{"formula": "4H-SiC", "case": "complex formed by a Ga-on-Si substitution and a vanadium-on-Si substitution, first defect on the hexagonal (h) and second on the cubic (k) Si site, net magnetic moment 0 μB when the charge is 0 and 1 μB when it is -1", "xc": "HISS", "remark": "this method missed its lab check", "charge-state transition level (0/-) referenced to the VBM [eV]": 1.51, "charge-state transition level (0/-) under the CBM [eV]": 2.18}
{"formula": "magnesium zinc selenide (MgZnSe2)", "sg": "P-4m2", "case": "F-on-Se substitution (FSe), ordered alloy", "xc": "r2SCAN+rVV10 with HSE06 band edges", "remark": "the host's gap may be too narrow; this method missed its lab check", "charge-state transition level (+/-) referenced to the VBM [eV]": 2.40, "charge-state transition level (+/-) under the CBM [eV]": 0.55}